Calculated properties

We ran Boltzmann transport at a constant relaxation time (r2SCAN's bands fitted to HSE06's, with spin-orbit coupling) on orthorhombic Ag$_3$PSe$_4$ [Pmn2$_1$, no. 31] (temperature: 600, bands: hse06, doping: 21) and found that its n-type PF_max (600 K, τ = 10 fs) is 5.8 μW/(cm K²), its best-axis power factor S²σ at optimal electron doping at 600 K for a relaxation time of 10 fs is 21.2 μW/(cm K²), its peak σS² along the most favorable axis relative to σS² along the least favorable axis at equal n-type doping (600 K) is 3.9, its S (p-type, 10²¹ cm⁻³, 600 K, constant τ) is 113 μV K⁻¹, its hole conductivity effective mass at p = 10²¹ cm⁻³ and 600 K is 1.48 m_0 and its Fermi surface complexity factor at a hole concentration of 10²¹ cm⁻³ and 600 K is 1.7.